Simulation summary

- Na2CoO3 (space group Cmc21): r2SCAN+U spin polarisation of a current along its best direction 0.0 %, largest altermagnetic splitting 0.00 eV, mean altermagnetic splitting 0.000 eV, lead of the best altermagnetic order over the best other 0.0 meV per magnetic atom
- NbCrH7 (space group C2/c): DFT-r2SCAN spin polarisation of a current along its best direction 0.0 %, largest altermagnetic splitting 0.00 eV, mean altermagnetic splitting 0.000 eV, lead of the best altermagnetic order over the best other -53.2 meV per magnetic atom
- MnSb2O6 (space group P42/mnm): r2SCAN+rVV10 spin polarisation of a current along its best direction 0.0 %, largest altermagnetic splitting 0.00 eV, mean altermagnetic splitting 0.000 eV, lead of the best altermagnetic order over the best other -4.6 meV per magnetic atom
- manganese orthostannate (space group Cmmm, orthorhombic): r2SCAN+U spin polarisation of a current along its best direction 0.0 %, largest altermagnetic splitting 0.00 eV, mean altermagnetic splitting 0.000 eV, lead of the best altermagnetic order over the best other -1.0 meV per magnetic atom
- Co2(PO4)F (space group C2/m): r2SCAN+U spin polarisation of a current along its best direction 0.0 %, largest altermagnetic splitting 0.00 eV, mean altermagnetic splitting 0.000 eV, lead of the best altermagnetic order over the best other -4.1 meV per magnetic atom
- Na4AgVCl8 (space group Cmmm, orthorhombic): r2SCAN+rVV10 spin polarisation of a current along its best direction 0.0 %, largest altermagnetic splitting 0.00 eV, mean altermagnetic splitting 0.000 eV
- La2CuRuO6 (space group P21/c): DFT-r2SCAN spin polarisation of a current along its best direction 0.0 %, largest altermagnetic splitting 0.00 eV, mean altermagnetic splitting 0.000 eV, lead of the best altermagnetic order over the best other -3.5 meV per magnetic atom
- Cr2H2F3 (space group C2/c, monoclinic): DFT-r2SCAN spin polarisation of a current along its best direction 0.0 %, largest altermagnetic splitting 0.00 eV, mean altermagnetic splitting 0.000 eV, lead of the best altermagnetic order over the best other -17.8 meV per magnetic atom
- KOsO3 (space group Fd-3m): r2SCAN+rVV10 spin polarisation of a current along its best direction 0.0 %, largest altermagnetic splitting 0.00 eV, mean altermagnetic splitting 0.000 eV, lead of the best altermagnetic order over the best other -19.2 meV per magnetic atom
- Cr2MoO5(OH) (space group Pmn21, orthorhombic): r2SCAN+U spin polarisation of a current along its best direction 0.0 %, largest altermagnetic splitting 0.00 eV, mean altermagnetic splitting 0.000 eV, lead of the best altermagnetic order over the best other -19.3 meV per magnetic atom
- Li2ReO4 (space group I41md): DFT-r2SCAN spin polarisation of a current along its best direction 0.0 %, largest altermagnetic splitting 0.00 eV, mean altermagnetic splitting 0.000 eV, lead of the best altermagnetic order over the best other -34.5 meV per magnetic atom
- NiMnS4 (space group P21/c, monoclinic): DFT-r2SCAN spin polarisation of a current along its best direction 0.0 %, largest altermagnetic splitting 0.00 eV, mean altermagnetic splitting 0.000 eV, lead of the best altermagnetic order over the best other -25.1 meV per magnetic atom